Calculated properties

| crystal | space group | system | functional | remark | Fermi contact term of the ¹¹⁹Sn hyperfine interaction [MHz] | axial component b of the tin-119 hyperfine tensor (A∥ = A_iso + 2b) [MHz] |
|---|---|---|---|---|---|---|
| rutile SnO2 | P42/mnm | Bi on Sn's site, charge 0, spin 1/2, about D2h symmetry, nucleus: Sn with 6 O at 2.06 to 2.07 Å, 4.75 Å from the atom with the most spin, mean of 4 alike | PBEsol on HSE06 geometries | the isotropic part lacks core polarization | -101 | -0.08 |